{"compound": "clean (0001) surface of cobalt", "system": "surface Co atom (bonded to H and 9 Co, and to Si of the adsorbate; 0.1 Å above the adsorbate-free surface's top heavy atom; one of 3 alike) beside the adsorbed product of the step SiH2* → SiH* + H* (earlier: SiH4 dissociates at its bond to H, then the fragment gives H to the face), 1.19 nm⁻² coverage", "method": "r2SCAN on r2SCAN+rVV10 geometries", "remark": "the product may have lower forms", "Bader charge of Co (ground state) [e]": -0.12, "Bader charge of Co (with the core hole, counting its charge) [e]": -0.18, "local spin moment of Co (ground state) [μB]": 1.45, "local spin moment of Co (with the core hole) [μB]": 0.16}